Calculated properties

formula & space group & system & method & remark & directionally averaged hole effective mass (harmonic mean) [m0] \\
\hline
Cd1 Pb4 Se5 & I4/mmm & +2% biaxial strain in the (110) plane & PBEsol & doubtful: the gap is so narrow that the bands may be inverted & 0.198 \\
C$_{5}$H$_{5}$ClISb & P2$_{1}$/m & - & r²SCAN+D3(BJ)-ATM & - & 1.001 \\